First-principles data

* CF2 on rutile-phase SnO2(110) bearing 4.7 singly coordinated OH and 4.7 bridging OH per nm², undissociated, 0.78 molecules/nm²: r2SCAN+rVV10 (remark: at best metastable, as a reacted form is lower in r2SCAN+rVV10; a bond of the surface opens) shortest bond from adsorbate C to surface Sn 2.22 Å, shortest bond from adsorbate C to surface O 1.32 Å, shortest hydrogen bond (O-H···F, from the surface's H to the acceptor) 2.11 Å, largest change in C-F bond length on adsorption 0.089 Å
* α-cristobalite SiO2(101) with 4.9 single Si-OH groups per nm², reaction Al-O-H* + Hf(NMe2)4 → Al-O-Hf(NMe2)3* + HNMe2 (next cycle's ligand exchange; following O-H* + AlMe3 → O-AlMe2* + CH4 and then O-AlMe2* + H2O → O-AlMe(OH)* + CH4 and then O-AlMe(OH)* + H2O → O-Al(OH)2* + CH4; the grafted Al is bonded to one O and one OH of the surface), slab model with a 1.63 nm² lateral cell: r2SCAN+rVV10 (remark: not checked against measurements; other bonds change too) reaction energy (from the separated reactants to the separated products) -0.70 eV, reaction energy (from the separated reactants to the adsorbed products, before desorption) -2.32 eV, desorption energy of the gaseous product 1.62 eV
* low-density a-InGaZnO4 model with ρ = 5.24 g·cm⁻³, In atom (bonded to 5 O; 2.82 Å from the defect) at interstitial H (charge -1; as H on metal; nearest metals Zn at 1.8 Å, In at 1.9 Å, Zn at 2.7 Å, Ga at 2.7 Å and In at 2.8 Å): r²SCAN (remark: not checked against measurements; a learned potential made the glass; usually not the lowest form at this charge; includes a lasting rearrangement of the glass; without the cell's charged background, about 0.2 eV higher per unit of positive charge; with the core hole its sign may differ) initial-state In 1s binding-energy shift (relative to its element's mean in the defect-free film) 0.37 eV, initial-state In 1s binding-energy shift (relative to the same atom without the defect) -0.15 eV
* reaction Ru(EtCp)(dmpd)* + O* → Ru(EtCp)* + CH3C(CH2)CHC(CH2)(CH3)O* on Ru(10-15), dmpd: 2,4-dimethylpentadienyl: optB88-vdW//rev-vdW-DF2 (remark: this method puts whole depositions too far uphill) reaction energy (each species adsorbed separately) -0.47 eV
* nickel (Ni) (space group #225), under (110)[1-10] shear, all other stress components relaxed: PBEsol volume change (at 19.2% shear strain) 0.7 %, volume change (at 21% shear strain) 0.8 %
* Si(001)-(2×1):H surface with SB steps of the nonrebonded type, bare only at the reaction site, reaction SiHCl3(g) → SiCl3* + H* (dissociative adsorption) at two neighbouring atoms of a step's edge (bare Si and bare Si), slab model with a 4.73 nm² lateral cell: rev-vdW-DF2//r2SCAN+rVV10 (remark: not checked against measurements) adsorption energy before reaction (negative if bound) -0.38 eV, reaction energy (from the separated reactants to the product) -2.22 eV
* H interstitial near the HfO2–Si(001) interface, 3.7 Å on the Si side of interface 1, the top Si(001) face under HfO2, coordinated by 2 Si at charge +1 and by 1 Si at charge -1: TASK (remark: one site in one model; its depth differs with its charge; the same calculation in HSE06 missed its lab check) effective correlation energy U (charge 0) 0.08 eV
* Mo(CH2CHCH)Cp(CO)2 adsorbed on Mo(110): rev-vdW-DF2 (remark: this method missed its lab check) formation energy (against Mo(s), CH4(g), H2O(g) and H2(g)) 6.89 eV